rhombohedral Ho3Cd8 (R-3m) by r2SCAN (remark: 4f moments left out) -> total magnetic moment per atom 0.0 Bohr magnetons per atom
X2-Lu2SiO5 (11-1) surface by r2SCAN -> surface energy 1.3 J/m2